Simulation summary

Q: What does PBEsol give for GaHg2Y3 (#123)?
A: The heat of formation is -0.62 eV atom⁻¹.

Task: estimate the MS-PBEl result for Pt4AgTi4Cu (Pmm2).
Answer: density of states N(E) averaged over approximately E_F ± 0.4 eV 0.864 states/eV per atom

Q: What does r2SCAN give for Nb5Ag (Cmmm) (-1.5% uniaxial strain along [100])?
A: The largest Nb–ligand distance in the first coordination shell is 3.396 Å and the ⟨ε_⊥⟩ is 0.522 %.

Q: What does HISS give for Ti2Ni2BaO7 (#139) (remark: not the ground state)?
A: The largest single-site spin moment (m_max) is 1.756 μB.

Task: estimate the r2SCAN result for Zn2Be2STe3 (#6).
Answer: atomic volume 23.3 Å³ per atom

Q: What does PET-OMat-S (machine-learned potential) give for RbSbTe2 (#160)?
A: The elastic constant C44 is 13.67 GPa, the Poisson's ratio from the Hill-averaged bulk and shear moduli is 0.287, the polycrystalline longitudinal sound velocity is 2.855 km/s, the transverse elastic wave velocity in the polycrystal is 1.560 km/s and the elastic-constant Debye temperature T_D is 153.2 K.

Q: What does r2SCAN give for Cs2SiS3 (#12)?
A: The calculated electronic band gap is 3.41 eV.

Task: estimate the v2-sregTM result for Al3FeMn2 (#123) (sheared by +2.25% between the [001] and [110] axes).
Answer: density of states N(E) averaged over approximately E_F ± 0.2 eV 0.582 states/eV per atom, spin polarization around the Fermi energy -52.62 % and largest single-site spin moment (m_max) 2.083 μB

Q: What does r2SCAN give for Ta2BaO6 (#162)?
A: The atomic volume is 15.7 Å³ per atom.

Task: estimate the PBEsol result for ZnBaOSe (#186).
Answer: effective mass of electrons 0.19 mₑ

Task: estimate the PET-MAD-S 1.6 (machine-learned potential) result for In2Al3As5 (I-4m2) (at 3 GPa).
Answer: atomic volume 23.9 Å³ per atom

Task: estimate the r2SCAN result for Al2GaP3 (#44).
Answer: lattice constant a 3.867 Å, unit cell dimension b 11.60 Å, lattice constant c 5.462 Å, density 2.937 g/cm3, mean nearest-neighbour (NN) spacing 2.366 Å and minimum first-shell distance around P 2.366 Å